According to DFT (r2SCAN), monoclinic Y2GeRuO8 (C2, no. 5) has a density-of-states mass of conduction electrons of 5.3 m0, a conduction band effective density of states Nc at 300 K of 3.1e+20 cm⁻³, a gap to the next-higher conduction band in the same spin channel of 0.16 eV, a hole mass of 5.5 m0, a hole density-of-states effective mass of 5.1 m0 and an effective valence band density of states (300 K) of 2.9e+20 cm⁻³. At the r2SCAN+rVV10 level, tetragonal Cs2CaMgSb2 (P-4m2, no. 115) shows a density-of-states mass of conduction electrons of 0.27 m0, a conduction band effective density of states Nc at 300 K of 3.4e+18 cm⁻³, an energy separation between the two lowest conduction bands of 0.52 eV, a hole mass of 1.6 m0, a hole density-of-states effective mass of 3.4 m0 and an effective valence band density of states (300 K) of 1.6e+20 cm⁻³. According to r2SCAN+rVV10, KAuSe (Cmcm) has a density-of-states mass of conduction electrons of 0.87 m0, a conduction band effective density of states Nc at 300 K of 2e+19 cm⁻³, an energy separation between the two lowest conduction bands of 0.07 eV, a hole mass of 0.90 m0, a hole density-of-states effective mass of 1.0 m0 and an effective valence band density of states (300 K) of 2.5e+19 cm⁻³. At the DFT (r2SCAN) level, monoclinic Cs5AmO6 (C2/m, no. 12) shows a density-of-states mass of conduction electrons of 6.7 m0, a conduction band effective density of states Nc at 300 K of 4.3e+20 cm⁻³, a gap to the next-higher conduction band in the same spin channel of 0.00 eV, an energy offset to the CBM of the other spin channel of 0.97 eV, a hole mass of 13 m0 and a hole density-of-states effective mass of 6.6 m0. According to r2SCAN+rVV10, tetragonal Rb3SF (P4/mbm, no. 127) has a density-of-states mass of conduction electrons of 0.33 m0, a conduction band effective density of states Nc at 300 K of 4.8e+18 cm⁻³, an energy separation between the two lowest conduction bands of 1.28 eV, a hole mass of 3.3 m0, a hole density-of-states effective mass of 6.2 m0 and an effective valence band density of states (300 K) of 3.9e+20 cm⁻³. At the r2SCAN+U level, monoclinic KNi2(SeO4)2(OH)·H2O (Cm, no. 8) shows a density-of-states mass of conduction electrons of 0.59 m0, a conduction band effective density of states Nc at 300 K of 1.1e+19 cm⁻³, a gap to the next-higher conduction band in the same spin channel of 0.43 eV, a hole mass of 5.0 m0, a hole density-of-states effective mass of 5.5 m0 and an effective valence band density of states (300 K) of 3.3e+20 cm⁻³. According to r2SCAN+U+rVV10, Tl3SrMn2Cl9 (P-3m1) has a density-of-states mass of conduction electrons of 1.1 m0, a conduction band effective density of states Nc at 300 K of 3e+19 cm⁻³, a gap to the next-higher conduction band in the same spin channel of 0.28 eV, a hole mass of 8.1 m0, a hole density-of-states effective mass of 17 m0 and an effective valence band density of states (300 K) of 1.7e+21 cm⁻³. According to DFT (r2SCAN), cubic Cd4Al6O12S (I-43m, no. 217) has a density-of-states mass of conduction electrons of 0.40 m0, a conduction band effective density of states Nc at 300 K of 6.3e+18 cm⁻³, an energy separation between the two lowest conduction bands of 2.87 eV, a hole mass of 17 m0, a hole density-of-states effective mass of 29 m0 and an effective valence band density of states (300 K) of 3.9e+21 cm⁻³. At the DFT (r2SCAN) level, orthorhombic KGd(CO3)F2 (Fddd, no. 70) shows a density-of-states mass of conduction electrons of 10 m0, a conduction band effective density of states Nc at 300 K of 8.1e+20 cm⁻³, a gap to the next-higher conduction band in the same spin channel of 0.00 eV, an energy offset to the CBM of the other spin channel of 0.99 eV, a hole mass of 11 m0 and a hole density-of-states effective mass of 10 m0. At the r2SCAN+rVV10 level, orthorhombic BaSeS (Cccm, no. 66) shows a density-of-states mass of conduction electrons of 0.85 m0, a conduction band effective density of states Nc at 300 K of 2e+19 cm⁻³, an energy separation between the two lowest conduction bands of 0.12 eV, a hole mass of 0.75 m0, a hole density-of-states effective mass of 1.3 m0 and an effective valence band density of states (300 K) of 3.9e+19 cm⁻³. According to r2SCAN+U, triclinic Li2CaUCl8 (P-1, no. 2) has a density-of-states mass of conduction electrons of 15 m0, a conduction band effective density of states Nc at 300 K of 1.4e+21 cm⁻³, a gap to the next-higher conduction band in the same spin channel of 0.34 eV, an energy offset to the CBM of the other spin channel of 0.97 eV, a hole mass of 49 m0 and a hole density-of-states effective mass of 11 m0. According to DFT (r2SCAN), trigonal LaInIrO6 (P-31c, no. 163) has a density-of-states mass of conduction electrons of 4.3 m0, a conduction band effective density of states Nc at 300 K of 2.2e+20 cm⁻³, a gap to the next-higher conduction band in the same spin channel of 0.00 eV, a hole mass of 2.8 m0, a hole density-of-states effective mass of 3.9 m0 and an effective valence band density of states (300 K) of 1.9e+20 cm⁻³.